DFT results

Within r²SCAN, Ru at the Σ11 (332)[1-10] symmetric tilt grain boundary in bcc Mo (substituting for Mo, 1.07 solute atoms per nm²) is found to have a minimum Ru–Mo separation of 2.52 Å, a net Bader charge of the Ru solute atom of -0.94 e and a grain boundary expansion relative to the clean boundary, measured along the boundary normal of -0.02 Å.